DFT results

Q: What does LDA + Kubo-Greenwood on PBEsol geometries give for random substitution of silicon by chlorine in zirconium disilicide (ZrSi2) (Cmcm) (mean over directions with stationary atoms, defect-to-lattice-site ratio 5.9:100, or 9% of the silicon positions)?
A: The residual electrical resistivity is 141 uOhm cm and the ρ_res/c (c = defect concentration) is 24 μΩ cm per % of sites.

Q: What does optB88-vdW//rev-vdW-DF2 give for the reaction RhCl2* → RhCl* + Cl* on Rh(211) precovered with 3.7 P per nm² (1.07 nm² cell) (remark: this method puts whole depositions too far uphill)?
A: The surface reaction energy ΔE, each adsorbate in its own cell is -0.44 eV.

Task: estimate the r2SCAN result for N on O's site next to a vacancy of In in InGaZnO4 (P2/m) (Ga and Zn ordered in rows, charge +1, C1 symmetry, atom: the defect's N, with 2 O as neighbours) (remark: the defect has a further local mode, which wasn't calculated).
Answer: Einstein wavenumber ν̃_E in the stiffest direction with the remaining atoms held fixed 825 cm^-1, Einstein-oscillator wavenumber ν̃_E for one atom vibrating along its second-stiffest axis in an otherwise rigid lattice 646 cm^-1 and lowest vibrational wavenumber from the single-atom partial Hessian (all other atoms frozen) 249 cm^-1

Task: estimate the r²SCAN on r²SCAN+rVV10 geometries result for the adsorbed product of the step SiHMe3 → SiMe3* + H* on adsorbate-free Ta(110) (coverage 0.81 × 10¹⁴ cm⁻²) (remark: the product may have lower forms).
Answer: post-adsorption work function φ 4.09 eV

Task: estimate the r2SCAN result for an O atom (bonded to 2 Ga and 1 Zn; 3.13 Å from the defect) at an O vacancy with one H 2.2 Å away (charge -1; as H on metal; the missing O was bonded to 1 Ga and 3 Zn; the metals nearest to the vacant site are Zn at 1.5 Å, Zn at 1.9 Å, Zn at 2.1 Å, Ga at 2.3 Å and Ga at 3.4 Å) in a-Ga-Zn-O (cation ratio Ga:Zn = 1:1) (remark: not checked against measurements; a learned potential made the glass; the structure isn't a minimum in HSE06; metals trap two of the electrons; without the cell's charged background, about 0.2 eV higher per unit of positive charge; with the core hole its sign may differ).
Answer: initial-state O 1s core-level binding energy shift relative to the O average in the defect-free film -0.59 eV and change in the atom's initial-state O 1s binding energy on introducing the defect -0.12 eV

Task: estimate the r2SCAN result for GaN with dual cation substitution by Li (4.17%) and Ti (8.33%) in the layered-hexagonal (h-BN-type) phase, layers held planar (no applied stress, one SQS realization with cell contents Ga42Ti4Li2N48) (remark: not checked against measurements).
Answer: total energy difference with respect to the wurtzite phase 382.2 meV per formula unit

Q: What does HSE06 give for Pt substituting for Ga (Pt_Ga) in 3C-gallium monophosphide (charge +1, spin 1, about Cs symmetry, nucleus: P with 1 Pt at 2.32 Å and 3 Ga at 2.37 to 2.41 Å, 2.32 Å from the atom with the most spin, mean of 2 alike) (remark: the ground state is unsure; the isotropic part lacks core polarization)?
A: The ³¹P isotropic hyperfine interaction a_iso is 60.9 MHz and the b(³¹P) (A∥ = a + 2b) is 31.7 MHz.

Task: estimate the r²SCAN ΔSCF on r²SCAN+rVV10 geometries result for a Cl atom (bonded to Zr, and to Ga of the surface; one of 4 alike) of intact adsorbed ZrCl4 on clean (10-10)-oriented GaN surface (coverage 1.01 × 10¹⁴ cm⁻²) (remark: not checked against measurements).
Answer: EB(Cl 2p3/2) − EB(Cl 2p3/2, Cl bonded to Zr in ZrCl4 gas) -1.88 eV, Cl 2p3/2 CLS in the initial-state approximation, relative to Cl bonded to Zr in isolated ZrCl4 molecules -0.34 eV and final-state contribution to the Cl 2p3/2 core-level shift relative to Cl bonded to Zr in gas-phase ZrCl4 -1.54 eV